a shorted capacitor of polar (Pca21) Hf0.5Zr0.5O2 (001) between Ti-ended TiN(111) electrodes, 8 cation planes thick, ordered alloy, rock-salt TiN strained to fit the film, abrupt single-domain model, polarization counted from cubic fluorite, with 1/2 O removed for each outermost cation at its top interface, at the bottom electrode
functional: spin-polarized r²SCAN+rVV10 on geometries relaxed without spin
remark: the same calculation in r2SCAN+rVV10 missed its lab check; includes any change in the interface's bonding
n-type SBH difference between polarization states (away from minus toward the electrode): 0.30 eV

Pt(111)/wz-Al0.67Sc0.33N(0001)/Pt(111) heterostructure under short-circuit conditions, 8 cation planes thick, ordered alloy with zigzag chains of the rarer cation, at +1% biaxial strain, fcc Pt strained to fit the film, abrupt single-domain model
functional: PBEsol on r²SCAN+rVV10 geometries
remark: the same calculation in r2SCAN+rVV10 missed its lab check; includes any change in the interface's bonding
n-type SBH difference between polarization states (away from minus toward the electrode): -0.19 eV

a shorted capacitor of tetragonal (P4mm) BaTiO3 (001) between Ru-ended RuAl(001) electrodes, 16 cation planes thick, ending in TiO2 below and BaO above, CsCl-type RuAl strained to fit the film, abrupt single-domain model, at the top electrode
functional: TASK on r²SCAN+rVV10 geometries
remark: the same calculation in r2SCAN+rVV10 missed its lab check; the electrode is strained by up to 5.9%; carriers spilled into the film in r2SCAN+rVV10, so barriers and fields reflect a pinned band edge, not the interface; includes any change in the interface's bonding
n-type SBH difference between polarization states (away from minus toward the electrode): 0.04 eV

polar Pca2_1 HfO2(001) slab between two RhAl(110) electrodes held at the same potential, 8 cation layers, mismatch taken up by straining the CsCl-type RhAl, abrupt interfaces, no domain walls, P = 0 taken at cubic fluorite
functional: PBEsol with a finer k-mesh on r²SCAN+rVV10 geometries
remark: the same calculation in r2SCAN+rVV10 missed its lab check; includes any change in the interface's bonding
n-type SBH difference between polarization states (away from minus toward the electrode): -0.29 eV

capacitor stack at 0 V (film: wurtzite AlN (0001), both electrodes: N-terminated MoN (0001)), 8 cation planes in the film, lattice mismatch taken up by straining the NiAs-type MoN, sharp-interface monodomain model
functional: r²SCAN+rVV10
remark: this method missed its lab check; an electrode reconstructed; includes any change in the interface's bonding
n-type SBH difference between polarization states (away from minus toward the electrode): -0.76 eV
n-type SBH difference between polarization states (away from minus toward the electrode, scaled to large film thickness): -0.74 eV
effective charge-screening length l_eff: -0.024 Å

ferroelectric t-PbTiO3(001) (P4mm) between (001)-oriented platinum plates with no voltage across them, 17 cation layers, TiO2-terminated, -1% biaxial strain, fcc Pt strained to match the film, abrupt interfaces, single domain
functional: TASK on r²SCAN+rVV10 geometries
remark: the same calculation in r2SCAN+rVV10 missed its lab check; includes any change in the interface's bonding
n-type SBH difference between polarization states (away from minus toward the electrode): 0.10 eV

shorted FeCAP made of (001)-oriented Pca21 Hf0.5Zr0.5O2 and (0001)-oriented, boron-terminated TiB2 electrodes, 8 cation layers thick, ordered alloy, AlB2-type TiB2 strained to match the film, abrupt interfaces, single domain, polarization relative to cubic fluorite
functional: LDA on r²SCAN+rVV10 geometries
remark: the same calculation in r2SCAN+rVV10 missed its lab check; includes any change in the interface's bonding
n-type SBH difference between polarization states (away from minus toward the electrode): -0.56 eV

wurtzite-phase Al0.67Sc0.33N (0001) layer between two grounded Re (0001) contacts, single-domain film 8 cation planes thick, atomically sharp interfaces, less abundant cation ordered in zigzag chains, hexagonal close-packed rhenium strained to match the film
functional: RPBE on r²SCAN+rVV10 geometries
remark: the same calculation in r2SCAN+rVV10 missed its lab check; includes any change in the interface's bonding
n-type SBH difference between polarization states (away from minus toward the electrode): -0.13 eV

a shorted capacitor of tetragonal (P4mm) BaTiO3 (001) between Fe(001) electrodes, 17 cation planes thick, ending in TiO2, bcc Fe strained to fit the film, abrupt single-domain model
functional: r²SCAN+rVV10
remark: this method missed its lab check; carriers spilled into the film in r2SCAN+rVV10, so barriers and fields reflect a pinned band edge, not the interface; includes any change in the interface's bonding
n-type SBH difference between polarization states (away from minus toward the electrode): 0.25 eV
n-type SBH difference between polarization states (away from minus toward the electrode, scaled to large film thickness): 0.29 eV
effective charge-screening length l_eff: 0.037 Å

tetragonal (P4mm) KNbO3(001) sandwiched between MoO2-terminated SrMoO3(001) electrodes under short-circuit conditions, tFE = 17 cation layers, KO-terminated, cubic perovskite SrMoO3 strained to the FE lattice, sharp interfaces, single domain
functional: spin-polarized r²SCAN+rVV10 on geometries relaxed without spin
remark: the same calculation in r2SCAN+rVV10 missed its lab check; sensitive to the k-mesh; carriers spilled into the film in r2SCAN+rVV10, so barriers and fields reflect a pinned band edge, not the interface; includes any change in the interface's bonding
n-type SBH difference between polarization states (away from minus toward the electrode): 0.51 eV

a shorted capacitor of polar (Pca21) ZrO2 (111) between Ti(0001) electrodes, 6 cation planes thick, hcp Ti strained to fit the film, single domain, polarization counted from cubic fluorite
functional: LDA on r²SCAN+rVV10 geometries
remark: the same calculation in r2SCAN+rVV10 missed its lab check; the electrode is strained by up to 7.4%; an electrode reconstructed; an interface reacted; includes any change in the interface's bonding
n-type SBH difference between polarization states (away from minus toward the electrode): -0.08 eV

(0001)-oriented wurtzite Al0.67Sc0.33N between short-circuited titanium-terminated TiN(111) electrodes, 10 cation layers, ordered alloy whose minority cations form zigzag chains, rocksalt TiN pseudomorphic to the film, single ferroelectric domain, abrupt junctions
functional: TASK on r²SCAN+rVV10 geometries
remark: the same calculation in r2SCAN+rVV10 missed its lab check; the electrode is strained by up to 5.6%; includes any change in the interface's bonding
n-type SBH difference between polarization states (away from minus toward the electrode): -1.18 eV

(0001)-oriented wurtzite GaN between short-circuited nitrogen-terminated TiN(111) electrodes, film: 8 cation layers, single domain, electrodes: cubic (B1) TiN strained to film, interfaces: abrupt
functional: PBEsol with a finer k-mesh on r²SCAN+rVV10 geometries
remark: the same calculation in r2SCAN+rVV10 missed its lab check; the electrode is strained by up to 6.6%; an electrode reconstructed; sensitive to the k-mesh; includes any change in the interface's bonding
n-type SBH difference between polarization states (away from minus toward the electrode): 0.00 eV

a shorted capacitor of polar (Pca21) Hf0.5Zr0.5O2 (001) between Mo(110) electrodes, 8 cation planes thick, ordered alloy, at +1% biaxial strain, bcc Mo strained to fit the film, abrupt single-domain model, polarization counted from cubic fluorite
functional: TASK on r²SCAN+rVV10 geometries
remark: the same calculation in r2SCAN+rVV10 missed its lab check; includes any change in the interface's bonding
n-type SBH difference between polarization states (away from minus toward the electrode): 0.42 eV

a shorted capacitor of tetragonal (P4mm) BaTiO3 (001) between RuO2-ended SrRuO3(001) electrodes, 17 cation planes thick, ending in BaO, at -1% biaxial strain, cubic perovskite SrRuO3 strained to fit the film, abrupt single-domain model
functional: spin-polarized r²SCAN+rVV10 on geometries relaxed without spin
remark: the same calculation in r2SCAN+rVV10 missed its lab check; sensitive to spin; a band edge is near the Fermi level in r2SCAN+rVV10, so carriers may spill into the film; includes any change in the interface's bonding
n-type SBH difference between polarization states (away from minus toward the electrode): 0.89 eV

a shorted capacitor of polar (Pca21) Hf0.5Zr0.5O2 (111) between Ru(0001) electrodes, 6 cation planes thick, ordered alloy, hcp Ru strained to fit the film, abrupt single-domain model, polarization counted from cubic fluorite, with 1/2 O added for each outermost cation at its top interface, at the bottom electrode
functional: r²SCAN+rVV10
remark: this method missed its lab check; includes any change in the interface's bonding
n-type SBH difference between polarization states (away from minus toward the electrode): -0.17 eV
n-type SBH difference between polarization states (away from minus toward the electrode, scaled to large film thickness): -0.15 eV
effective charge-screening length l_eff: -0.021 Å

a shorted capacitor of wurtzite Al0.67Sc0.33N (0001) between Al(111) electrodes, 8 cation planes thick, ordered alloy with zigzag chains of the rarer cation, fcc Al strained to fit the film, abrupt single-domain model, with 1 N added for each outermost cation at its top interface, at the bottom electrode
functional: TASK on r²SCAN+rVV10 geometries
remark: the same calculation in r2SCAN+rVV10 missed its lab check; an electrode reconstructed; a band edge is near the Fermi level in r2SCAN+rVV10, so carriers may spill into the film; includes any change in the interface's bonding
n-type SBH difference between polarization states (away from minus toward the electrode): -0.40 eV

a shorted capacitor of polar (Pca21) Hf0.5Zr0.5O2 (111) between V-ended VN(111) electrodes, 6 cation planes thick, ordered alloy, rock-salt VN strained to fit the film, abrupt single-domain model, polarization counted from cubic fluorite
functional: PBEsol on r²SCAN+rVV10 geometries
remark: the same calculation in r2SCAN+rVV10 missed its lab check; the electrode is strained by up to 6.9%; an electrode reconstructed; includes any change in the interface's bonding
n-type SBH difference between polarization states (away from minus toward the electrode): 0.09 eV

MFM capacitor at V = 0 (film: Pca21 Hf0.5Zr0.5O2 (001), both electrodes: W (110)), 8 cation planes thick, ordered alloy, bcc W strained to fit the film, abrupt single-domain model, polarization counted from cubic fluorite, with 1/2 O removed for each outermost cation at its top interface, at the bottom electrode
functional: LDA on r²SCAN+rVV10 geometries
remark: the same calculation in r2SCAN+rVV10 missed its lab check; includes any change in the interface's bonding
n-type SBH difference between polarization states (away from minus toward the electrode): -0.34 eV

polar Pca2_1 HfO2(001) slab between two IrAl(110) electrodes held at the same potential, 8 cation layers, mismatch taken up by straining the CsCl-type IrAl, abrupt interfaces, no domain walls, P = 0 taken at cubic fluorite
functional: r²SCAN+rVV10
remark: this method missed its lab check; sensitive to the k-mesh; includes any change in the interface's bonding
n-type SBH difference between polarization states (away from minus toward the electrode): 0.01 eV
n-type SBH difference between polarization states (away from minus toward the electrode, scaled to large film thickness): 0.01 eV
effective charge-screening length l_eff: 0.001 Å

Rh(111)/wz-GaN(0001)/Rh(111) heterostructure under short-circuit conditions, monodomain ferroelectric 8 cation layers thick, fcc Rh constrained to its in-plane lattice, abrupt interfaces
functional: PBEsol on r²SCAN+rVV10 geometries
remark: the same calculation in r2SCAN+rVV10 missed its lab check; includes any change in the interface's bonding
n-type SBH difference between polarization states (away from minus toward the electrode): -0.17 eV

shorted FeCAP made of (001)-oriented Pca21 Hf0.5Zr0.5O2 and (111)-oriented, tantalum-terminated TaN electrodes, single-domain ordered-alloy slab with 8 cation planes, rock-salt-structured TaN strained to match it, abrupt contacts, P = 0 for cubic fluorite
functional: spin-polarized r²SCAN+rVV10 on geometries relaxed without spin
remark: the same calculation in r2SCAN+rVV10 missed its lab check; an electrode reconstructed; includes any change in the interface's bonding
n-type SBH difference between polarization states (away from minus toward the electrode): -0.62 eV

(0001)-oriented wurtzite GaN between short-circuited silicon-terminated NiSi2(111) electrodes, ferroelectric thickness 8 cation layers, mismatch strain applied to fluorite-phase NiSi2, abrupt junctions, one domain
functional: RPBE on r²SCAN+rVV10 geometries
remark: the same calculation in r2SCAN+rVV10 missed its lab check; carriers spilled into the film in r2SCAN+rVV10, so barriers and fields reflect a pinned band edge, not the interface; includes any change in the interface's bonding
n-type SBH difference between polarization states (away from minus toward the electrode): -1.02 eV

shorted FeCAP made of (001)-oriented Pca21 HfO2 and (100)-oriented, oxygen-terminated IrO2 electrodes, 8 cation planes thick, rutile IrO2 strained to fit the film, abrupt single-domain model, polarization counted from cubic fluorite
functional: r²SCAN+rVV10
remark: this method missed its lab check; the electrode is strained by up to 5.1%; includes any change in the interface's bonding
n-type SBH difference between polarization states (away from minus toward the electrode): 1.93 eV
n-type SBH difference between polarization states (away from minus toward the electrode, scaled to large film thickness): 3.48 eV
effective charge-screening length l_eff: 0.281 Å

Pt(111)/wz-Al0.86Sc0.14N(0001)/Pt(111) heterostructure under short-circuit conditions, 8 cation layers, ordered zigzag chains of the minority cation, mismatch taken up by straining the fcc Pt, abrupt interfaces, no domain walls
functional: LDA on r²SCAN+rVV10 geometries
remark: the same calculation in r2SCAN+rVV10 missed its lab check; includes any change in the interface's bonding
n-type SBH difference between polarization states (away from minus toward the electrode): -0.18 eV

tetragonal (P4mm) PbTiO3(001) sandwiched between SrO-terminated SrRuO3(001) electrodes under short-circuit conditions, tFE = 21 cation layers, TiO2-terminated, cubic perovskite SrRuO3 strained to the FE lattice, sharp interfaces, single domain
functional: spin-polarized r²SCAN+rVV10 on geometries relaxed without spin
remark: the same calculation in r2SCAN+rVV10 missed its lab check; sensitive to spin; carriers spilled into the film in r2SCAN+rVV10, so barriers and fields reflect a pinned band edge, not the interface; includes any change in the interface's bonding
n-type SBH difference between polarization states (away from minus toward the electrode): 1.55 eV

a shorted capacitor of wurtzite Zn0.67Mg0.33O (0001) between Pt(111) electrodes, 8 cation planes thick, ordered alloy with zigzag chains of the rarer cation, fcc Pt strained to fit the film, abrupt single-domain model
functional: PBEsol with a finer k-mesh on r²SCAN+rVV10 geometries
remark: the same calculation in r2SCAN+rVV10 missed its lab check; a band edge may be pinned at the Fermi level; includes any change in the interface's bonding
n-type SBH difference between polarization states (away from minus toward the electrode): -0.56 eV

a shorted capacitor of wurtzite GaN (0001) between RuAl(110) electrodes, 8 cation planes thick, CsCl-type RuAl strained to fit the film, abrupt single-domain model
functional: LDA on r²SCAN+rVV10 geometries
remark: the same calculation in r2SCAN+rVV10 missed its lab check; the electrode is strained by up to 7.6%; includes any change in the interface's bonding
n-type SBH difference between polarization states (away from minus toward the electrode): -0.35 eV

shorted FeCAP made of (001)-oriented Pca21 HfO2 and (111)-oriented, titanium-terminated TiN electrodes, monodomain film of 6 cation layers, rocksalt TiN electrodes strained to the film lattice, sharp interfaces, P relative to cubic fluorite
functional: r²SCAN+rVV10
remark: this method missed its lab check; the film is so thin that its interfaces distort its middle; includes any change in the interface's bonding
n-type SBH difference between polarization states (away from minus toward the electrode): -0.08 eV
n-type SBH difference between polarization states (away from minus toward the electrode, scaled to large film thickness): -0.08 eV
effective charge-screening length l_eff: -0.006 Å

tetragonal (P4mm) BaTiO3(001) sandwiched between SrO-terminated SrIrO3(001) electrodes under short-circuit conditions, tFE = 17 cation layers, TiO2-terminated, cubic perovskite SrIrO3 strained to the FE lattice, sharp interfaces, single domain
functional: spin-polarized r²SCAN+rVV10 on geometries relaxed without spin
remark: the same calculation in r2SCAN+rVV10 missed its lab check; includes any change in the interface's bonding
n-type SBH difference between polarization states (away from minus toward the electrode): 0.64 eV

a shorted capacitor of wurtzite Ga0.67Sc0.33N (0001) between Ta-ended TaN(111) electrodes, 8 cation planes thick, ordered alloy with zigzag chains of the rarer cation, rock-salt TaN strained to fit the film, single domain
functional: RPBE on r²SCAN+rVV10 geometries
remark: the same calculation in r2SCAN+rVV10 missed its lab check; the electrode is strained by up to 6.5%; an interface reacted; includes any change in the interface's bonding
n-type SBH difference between polarization states (away from minus toward the electrode): 0.68 eV